Simulation summary

At the r²SCAN+rVV10 shifted to the HSE06 gap level, CsH2IS (space group Pmma, no. 51) shows a long-wavelength index of refraction of 1.70, a high-frequency dielectric constant of 2.90, an index of refraction n for 589 nm light of 1.74, a long-wavelength refractive-index anisotropy of 0.096, a Δn at 589 nm of 0.109 and a reciprocal dispersive power of 26.

According to r²SCAN+U, MnBPO4(OH)2 (space group P3121) has a Mn 3d electron count per atom (filled states) of 5.2, an occupied Mn 3d band center relative to the valence band maximum of -1.83 eV, a H 1s electron count per atom (filled states) of 0.3, an occupied H 1s band center relative to the valence band maximum of -7.57 eV, a B 2p electron count per atom (filled states) of 1.1 and an occupied B 2p band center relative to the valence band maximum of -7.26 eV.

According to r²SCAN+U, Na4O8VY3 (space group C2/m, no. 12) has an E above hull of 59 meV per atom and a theoretical density of 4.30 g/cc.

At the r2SCAN level, Ba3O7Os (space group P4/mbm, no. 127) shows a nearest-neighbour Os–O distance of 1.85 Å and a nearest-neighbour Ba–O distance of 2.68 Å.

According to r2SCAN, In12Pd7Sr2 (space group P-6, no. 174) has a Pd 4d electron count per atom (filled states) of 9.4, a normalized first moment of the occupied Pd 4d projected density of states about E_F of -3.24 eV, an In 5s electron count per atom (filled states) of 1.1, a normalized first moment of the occupied In 5s projected density of states about E_F of -5.75 eV, an In 5p electron count per atom (filled states) of 2.1 and a normalized first moment of the occupied In 5p projected density of states about E_F of -3.21 eV.

According to r2SCAN, CuFeP6 (space group C2/m, no. 12) has a ⟨q_Bader⟩(Fe) of 0.34 e, a ⟨q_Bader⟩(Cu) of 0.31 e and a ⟨q_Bader⟩(P) of -0.11 e.

At the r2SCAN level, GePt5Sc (space group P4/mmm, no. 123) shows a shear elastic modulus of 85.8 GPa, a modulus of elasticity of 227 GPa, a Poisson ratio of 0.32, a theoretical density of 16.1 g/cc, an incompressibility K of 210 GPa and an A^U of 0.24.

At the r2SCAN level, RbNdP4O12 (space group P21/c) shows an electric field gradient (EFG) V_zz at rubidium nuclei of -3.73 ×10²¹ V/m², a Rb-site field-gradient asymmetry parameter of 0.55, a magnitude of the Rb quadrupole coupling constant of 12.0 MHz and a Rb NQR frequency ν_NQR (highest line) of 6.31 MHz.

According to r²SCAN+rVV10, RhBi2 (space group C2/m) has a Rh 4d electron count per atom (filled states) of 8.4, a normalized first moment of the occupied Rh 4d projected density of states about E_F of -2.56 eV, a Bi 6s electron count per atom (filled states) of 1.8, a normalized first moment of the occupied Bi 6s projected density of states about E_F of -10.94 eV, a Bi 6p electron count per atom (filled states) of 3.0 and a normalized first moment of the occupied Bi 6p projected density of states about E_F of -3.07 eV.

According to r2SCAN, GeHf4Ni (space group I422, no. 97) has a ⟨q_Bader⟩(Hf) of 0.80 e, a ⟨q_Bader⟩(Ni) of -1.46 e and a ⟨q_Bader⟩(Ge) of -1.74 e.

According to r2SCAN, Rh13Al2 (space group P-1) has an intraband plasma frequency of 3.26 eV, a Fermi velocity v_F (rms) of 2.36 ×10⁵ m/s, an electrical resistivity times electron MFP of 12.3 ×10⁻¹⁶ Ω m², a minimum plasma frequency of 2.68 eV, a ħω_p (max) of 3.94 eV and a product of resistivity and electron mean free path along the most favourable axis of 9.45 ×10⁻¹⁶ Ω m².

According to r²SCAN+rVV10, Br6NpSr (space group C2/m, no. 12) has an E above hull of 17 meV per atom, a cohesive energy of the solid of 3.86 eV/atom, a theoretical density of 4.63 g/cc and an energy of formation including the spin-orbit interaction of -1.886 eV/atom.

At the r²SCAN+rVV10 shifted to the HSE06 gap level, Br6Na2Zr (space group R-3, no. 148) shows an optical absorption edge at 1 μm⁻¹ (direct transitions only) of 3.94 eV, a computed blueshift of the absorption onset from the bandgap of 0.09 eV, an optical absorption edge at 10 μm⁻¹ (direct transitions only) of 4.12 eV, a direct absorption coefficient at 589 nm of 0.00 per μm and an ideal solar cell efficiency for a 0.5 μm thick absorber with direct absorption only of 0.1 %.

According to r2SCAN, AlHf2Pd4Zn (space group P-3m1, no. 164) has a ⟨q_Bader⟩(Hf) of 1.82 e, a ⟨q_Bader⟩(Pd) of -1.39 e, a ⟨q_Bader⟩(Zn) of 0.25 e and a ⟨q_Bader⟩(Al) of 1.67 e.

According to r2SCAN, As2Cs2F10O (space group P2_1/m, no. 11) has a nearest-neighbour As–F distance of 1.74 Å, a nearest-neighbour As–O distance of 1.77 Å and a nearest-neighbour Cs–F distance of 3.12 Å.

At the r2SCAN level, GaIn2Rh2 (space group Immm, no. 71) shows an intraband plasma frequency of 5.98 eV, a Fermi velocity v_F (rms) of 8.11 ×10⁵ m/s, an electrical resistivity times electron MFP of 11.6 ×10⁻¹⁶ Ω m², a minimum plasma frequency of 4.62 eV, a ħω_p (max) of 7.17 eV and a product of resistivity and electron mean free path along the most favourable axis of 8.07 ×10⁻¹⁶ Ω m².

At the r2SCAN level, In2Mg3Sn6 (space group P-1, no. 2) shows a Sn 5p electron count per atom (filled states) of 2.7 and a normalized first moment of the occupied Sn 5p projected density of states about E_F of -3.10 eV.

According to r2SCAN, the 119Sn Mössbauer parameters of NiSc3Sn2 (space group Pnma, no. 62) has an average Mössbauer isomer shift (IS) referenced to CaSnO3 or SnO2 of 1.71 mm/s.

At the r²SCAN+U level, FeLi4O12W3 (space group P2, no. 3) shows an average Bader volume per Li atom of 3.2 Å³, an average Bader volume per Fe atom of 9.5 Å³, an average Bader volume per W atom of 8.8 Å³ and an average Bader volume per O atom of 14.1 Å³.

At the r2SCAN level, Au2YZn (space group Fm-3m, no. 225) shows an Y 4d electron count per atom (filled states) of 2.5, a normalized first moment of the occupied Y 4d projected density of states about E_F of -3.01 eV, an Au 5d electron count per atom (filled states) of 9.6, a normalized first moment of the occupied Au 5d projected density of states about E_F of -4.88 eV, a Zn 3d electron count per atom (filled states) of 10 and a normalized first moment of the occupied Zn 3d projected density of states about E_F of -7.44 eV.

At the r2SCAN level, Hf2Pd9Sb (space group P4/mmm, no. 123) shows an interband contribution to ε_2 at 0.5 eV of 20, an interband contribution to ε_2 at 0.75 eV of 29, an interband contribution to ε_2 at 1 eV of 27, an interband contribution to ε_2 at 1.25 eV of 28, an interband contribution to ε_2 at 1.5 eV of 26 and an interband contribution to ε_2 at 2 eV of 33.

At the r2SCAN level, SrCaPd2 (space group P4/mmm) shows a (ρλ)_max (worst transport axis) of 26.3 ×10⁻¹⁶ Ω m².

At the r2SCAN level, Ca3Ni4Ge2 (space group C2/m) shows a DOS at E_F of 0.50 per eV per atom.

According to r²SCAN+rVV10, Ba2MgRh (space group R3m, no. 160) has a theoretical density of 4.37 g/cc.